| Compound | Symmetry | System | Method | Remark | Result |
|---|---|---|---|---|---|
| reaction Ti(N(CH3)2)3(Cp)* → Ti(N(CH3)2)2(Cp)* + N(CH3)2* on Si-terminated C54-TiSi2(111) precovered with 4.4 I per nm² | - | 1.82 nm² cell | harmonic transition-state theory on optB88-vdW//rev-vdW-DF2 | the same calculation in rev-vdW-DF2 missed its lab check on clean surfaces' barriers; the layer rearranges into a higher form than its reference, and a lower one may exist; may be too fast, as any rise to the separated fragments isn't counted | log10 of the forward rate constant in s⁻¹ (200 °C) 2.0; log10 of the forward rate constant in s⁻¹ (300 °C) 3.6; log10 of the forward rate constant in s⁻¹ (400 °C) 4.8; log10 of the reaction probability per collision from the gas (300 °C, if the layer doesn't block it) -7.8 |
| α-In$_2$Se$_3$-type single layer of AlInS$_2$Se whose five atomic planes run S, Al, Se, In, S from the bottom up | - | the polar form is the one with its fourfold metal below, in a form with sixfold metals and the middle anion off-centre, on the polar form's lattice | DFT (LDA) | not checked against measurements | energy relative to the polar form -71.65 meV per 5-atom cell |
| CH$_3$CH$_2$OH adsorbed on Ru(0001) precovered with 3.1 Me-amd per nm² | - | 1.59 nm² cell, Me-amd: N,N'-dimethylacetamidinate | optB88-vdW//rev-vdW-DF2 | the same calculation in rev-vdW-DF2 missed its lab check on clean surfaces | adsorption energy (negative if bound) -0.53 eV |
| amorphous phase of In-Ga-Zn-O with 3:2:1 cation stoichiometry | - | Ga atom (bonded to 4 O; 3.32 Å from the defect) at interstitial H (charge -1; as H on metal; nearest metals In at 1.9 Å, In at 1.9 Å, Zn at 2.3 Å, In at 2.7 Å and Ga at 3.3 Å) | HSE06 on r2SCAN geometries | such values missed their lab check; a learned potential made the glass; usually not the lowest form at this charge; the sign means little, as η is near 1 | quadrupole coupling C_Q of ⁷¹Ga 16.8 MHz |
| Q³ α-cristobalite SiO$_2$(101) surface (4.9 SiOH nm⁻²) | - | band of the O-H stretch of weakly hydrogen-bonded OH bonded to Hf and Si (one mode per cell) at the reacting site after the step O-HfCl3* + H → O-HfCl2* + HCl (earlier: HfCl4 binds at O-H and loses Cl as HCl), 1.6 nm² cell | r2SCAN+rVV10 | such values missed their lab check in r2SCAN+rVV10; the product may have lower forms; rough for a hydrogen-bonded group | anharmonic wavenumber (Morse estimate) 3388 cm-1 |
| TaN | P-62m | Hf migration by the vacancy mechanism, on Ta's site, paired with a vacancy of Ta | RPBE on r2SCAN geometries | not checked against measurements; may not be converged with the cell's size | solute-vacancy binding energy (positive if they attract) -0.17 eV |
| amorphous gallium-zinc oxide (1:5 Ga:Zn) | - | Ga atom (with a share of the trapped electrons; neighbours O at 1.89, 1.90 and 1.91 Å; nearest metal Zn at 2.59 Å; 1.6 Å from the defect) at an O vacancy with one H 2.5 Å away (charge -1; as H on metal; the missing O was bonded to 1 Ga and 3 Zn; the metals nearest to the vacant site are Ga at 1.6 Å, Zn at 1.6 Å, Zn at 1.7 Å, Zn at 2.5 Å and Ga at 3.2 Å) | LAK on r2SCAN geometries | such values missed their lab check; a learned potential made the glass; metals trap two of the electrons, and in HSE06 such forms are almost never as stable as charge +1 | quadrupole coupling C_Q of ⁷¹Ga -20.5 MHz; field-gradient asymmetry η 0.52 |
| reaction Rh(MeCp)* + H* → Rh* + MeCpH* on Rh(100) | - | MeCpH: 1-methylcyclopentadiene | RPBE//rev-vdW-DF2 | a ligand is bound by another atom than usual; an adsorbate's ring lies on the surface, and has nearly left its metal; the saddle is only one stage's, and another may be higher; the barrier may be far too high, as the path may not begin at the reactant's lowest pose; DFT didn't follow the whole path | activation barrier from the separately adsorbed reactants 1.29 eV |
| amorphous indium-gallium oxide (1:2 In:Ga) | - | In atom (bonded to 5 O; 2.87 Å from the defect) at interstitial H (charge +1; as a hydroxyl; nearest metals Ga at 2.5 Å, In at 2.9 Å, In at 2.9 Å, Ga at 3.0 Å and Ga at 3.2 Å) | DFT (r2SCAN) | not checked against measurements; a learned potential made the glass; the structure isn't a minimum in HSE06; without the cell's charged background, about 0.2 eV higher per unit of positive charge; with the core hole its sign may differ | initial-state In 1s binding-energy shift (relative to its element's mean in the defect-free film) -0.08 eV; initial-state In 1s binding-energy shift (relative to the same atom without the defect) 0.08 eV |
| Nb$_2$O$_5$ in the amorphous state | - | reaction Nb-O + NH3 → Nb-NH2 + H-O of one molecule with one Nb-O bond, at one 1.84 Å bond picked for a low transition state, with the attacked Nb bonded to 5 O, and the leaving O to 2 Nb at an angle of 132° to the bond | r2SCAN+rVV10 | barely checked against measurements; a learned potential made the glass; other bonds change too; probably about 0.2 eV too low, to judge by coupled cluster on molecules; the search is unsure in glasses with a metal | transition-state energy (relative to the free gas and the empty glass) -0.27 eV; activation barrier (from the molecule's lowest state beside the bond) 1.20 eV |
| vanadium on Mo's site in free-standing monolayer MoSi2N4 | - | - | hybrid DFT (HSE06) | such values missed their lab check | transition level above valence band (0/-1) 0.73 eV; transition level below conduction band (0/-1) 1.55 eV; transition level relative to the vacuum level (0/-1) -5.07 eV |
| wurtzite ZnO(10-10) fluorinated to 11.9 F/nm² | - | surface O atom (bonded to Zn, and to Mo of the adsorbate; 0.9 Å above the adsorbate-free surface's top heavy atom) beside intact adsorbed MoF6, coverage 0.75 per nm² | r2SCAN+rVV10 | the surface is metastable, as it has a lower form; partly dissociated, with a bond stretched by over 18%; at best metastable, as a reacted form is lower; a bond of the surface opens | bond length O-Zn 2.12 Å; bond length O-Mo (to the adsorbate) 1.70 Å |
| amorphous indium-gallium oxide (2:1 In:Ga) | - | In atom (bonded to 6 O; 3.51 Å from the defect) at an O vacancy holding one H (charge -1; as H on metal; the missing O was bonded to 2 In and 1 Ga; nearest metals Ga at 1.9 Å, In at 2.1 Å, In at 2.3 Å, In at 3.2 Å and Ga at 3.3 Å) | LAK on r2SCAN geometries | such values missed their lab check, which had only other elements; a learned potential made the glass; metals trap two of the electrons, and in HSE06 such forms are almost never as stable as charge +1 | quadrupole coupling C_Q of ¹¹⁵In 259 MHz |
| the gas-phase ion-pair formation e⁻ + Te(NH2)(NHtBu) → Te(NH2)⁻ + NHtBu⁺ (rearranged) + e⁻ | - | - | B2GP-PLYP-D3(BJ)//ωB97X-D3(BJ) | not checked against measurements | thermochemical threshold energy at 0 K 5.56 eV |
| amorphous indium-gallium oxide (1:5 In:Ga) | - | O atom (bonded to 2 In and 1 Ga; 3.21 Å from the defect) at interstitial H (charge +1; as a hydroxyl; nearest metals Ga at 2.5 Å, In at 2.6 Å, Ga at 2.6 Å, In at 2.6 Å and Ga at 2.7 Å) | LAK on r2SCAN geometries | such values missed their lab check; a learned potential made the glass | quadrupole coupling C_Q of ¹⁷O 5.22 MHz |
| beta-Si$_3$N$_4$ | - | silicon–aluminum complex (SiN–AlSi), on the N site with 3 Si neighbours at a mean 1.73 Å, net spin 0 μB at charge +2 and 1 μB at charge +1 | DFT (r2SCAN) | it has rearranged away from the named sites; one charge is never the lowest (negative U); this method missed its lab check | transition level above valence band (+2/+1) 1.19 eV; transition level below conduction band (+2/+1) 3.80 eV |